Computed values

Q: What does rSCAN give for triclinic C6H3I2NSe3 (P-1)?
A: The computed band-gap energy is 0.69 eV.

Q: What does B3PW91 give for trirutile Ta2ZnO6 (biaxially strained by +1.5% in the (100) plane, cell otherwise fixed)?
A: The computed band-gap energy is 4.59 eV.
Experiment gives unstrained Ta2ZnO6 (Pbcn) a band gap of 4.36 eV.